HfTi₂TaS₂Te₅Se (Pm, #6)
functional: r2SCAN+D3(BJ)
mean distance from Hf to its nearest neighbour: 2.535 Å
mean distance from Ti to its nearest neighbour: 2.428 Å

Sc3HfO (Cm)
functional: r2SCAN
mean distance from Hf to its nearest neighbour: 2.666 Å